Calculated properties

hexagonal NaRh$_6$Si$_4$ (P$\bar{6}$m2) / DFT (r2SCAN) / mean Bader charge (Na) 0.82 e / mean Bader charge (Rh) -0.68 e / mean Bader charge (Si) 0.81 e
CuSe (Cmcm) / DFT (r2SCAN) / mean Bader charge (Cu) 0.43 e / mean Bader charge (Se) -0.43 e
triclinic Cs$_2$GeP$_4$O$_{13}$ (P$\bar{1}$) / DFT (r2SCAN) / mean Bader charge (Cs) 0.92 e / mean Bader charge (Ge) 2.69 e / mean Bader charge (P) 3.87 e / mean Bader charge (O) -1.54 e
triclinic C$_{12}$H$_{12}$F$_6$N$_4$Si (P$\bar{1}$) / r2SCAN+rVV10 / mean Bader charge (Si) 3.41 e / mean Bader charge (C) 0.37 e / mean Bader charge (N) -1.36 e / mean Bader charge (H) 0.23 e / mean Bader charge (F) -0.87 e
orthorhombic La$_3$Ni$_3$Si$_7$ (Amm2) / DFT (r2SCAN) / mean Bader charge (La) 1.47 e / mean Bader charge (Ni) -0.74 e / mean Bader charge (Si) -0.31 e
Sc2MgP2 (P4/mbm) / DFT (r2SCAN) / mean Bader charge (Sc) 1.56 e / mean Bader charge (P) -2.09 e
orthorhombic Ti$_4$MnN$_2$ (Cmcm) / DFT (r2SCAN) / mean Bader charge (Ti) 1.35 e / mean Bader charge (Mn) -1.70 e / mean Bader charge (N) -1.85 e
monoclinic SrB$_2$O$_4$ (P2$_1$/c) / DFT (r2SCAN) / mean Bader charge (Sr) 1.67 e / mean Bader charge (B) 2.42 e / mean Bader charge (O) -1.63 e
orthorhombic BPSe$_4$ (P222) / r2SCAN+rVV10 / mean Bader charge (B) 0.83 e / mean Bader charge (P) 0.52 e / mean Bader charge (Se) -0.34 e
AcMgON (Pca21) / DFT (r2SCAN) / mean Bader charge (Mg) 1.71 e / mean Bader charge (Ac) 1.99 e / mean Bader charge (O) -1.67 e / mean Bader charge (N) -2.02 e
AmPO4 (P21/c) / DFT (r2SCAN) / mean Bader charge (Am) 2.26 e / mean Bader charge (P) 3.87 e / mean Bader charge (O) -1.53 e
CaCu2Si (Cmcm) / DFT (r2SCAN) / mean Bader charge (Ca) 1.38 e / mean Bader charge (Cu) -0.49 e / mean Bader charge (Si) -0.39 e
tetragonal CeZrGe$_2$O$_8$ (I$\bar{4}$m2) / DFT (r2SCAN) / mean Bader charge (Ce) 2.51 e / mean Bader charge (Zr) 2.77 e / mean Bader charge (Ge) 2.47 e / mean Bader charge (O) -1.28 e
tetragonal Ra$_4$CaCl$_{10}$ (I4/m) / r2SCAN+rVV10 / mean Bader charge (Ra) 1.66 e / mean Bader charge (Ca) 1.67 e / mean Bader charge (Cl) -0.83 e
tetragonal LaAuIn$_2$ (I4/mmm) / DFT (r2SCAN) / mean Bader charge (La) 1.43 e / mean Bader charge (Au) -1.01 e / mean Bader charge (In) -0.21 e
tetragonal EuNi$_2$P$_2$ (I4/mmm) / DFT (r2SCAN) / mean Bader charge (Eu) 1.37 e / mean Bader charge (Ni) 0.03 e / mean Bader charge (P) -0.72 e
LiCr3O8 (C2/m) / r2SCAN+U / mean Bader charge (Li) 0.92 e / mean Bader charge (Cr) 2.13 e / mean Bader charge (O) -0.92 e
monoclinic Ni$_{13}$Ga$_9$ (C2/m) / DFT (r2SCAN) / mean Bader charge (Ni) -0.26 e / mean Bader charge (Ga) 0.37 e
monoclinic Sr$_3$CaNp$_2$N$_6$ (C2/m) / DFT (r2SCAN) / mean Bader charge (Sr) 1.43 e / mean Bader charge (Ca) 1.46 e / mean Bader charge (Np) 2.17 e / mean Bader charge (N) -1.68 e
rhombohedral PdPt$_2$Au (R$\bar{3}$m) / DFT (r2SCAN) / mean Bader charge (Pd) 0.13 e / mean Bader charge (Pt) -0.09 e / mean Bader charge (Au) 0.05 e
monoclinic SrRuN$_3$ (P2/m) / DFT (r2SCAN) / mean Bader charge (Sr) 1.52 e / mean Bader charge (Ru) 0.85 e / mean Bader charge (N) -0.79 e
tetragonal Ba$_2$Pt$_4$GaSb$_3$ (P$\bar{4}$m2) / DFT (r2SCAN) / mean Bader charge (Ba) 1.30 e / mean Bader charge (Pt) -1.02 e / mean Bader charge (Ga) 0.47 e / mean Bader charge (Sb) 0.33 e
hexagonal La$_2$BiAs (P6$_3$/mmc) / r2SCAN+rVV10 / mean Bader charge (La) 1.61 e / mean Bader charge (Bi) -1.49 e / mean Bader charge (As) -1.73 e
rhombohedral Sr$_2$RhCu (R3m) / r2SCAN+rVV10 / mean Bader charge (Sr) 0.95 e / mean Bader charge (Rh) -1.34 e / mean Bader charge (Cu) -0.55 e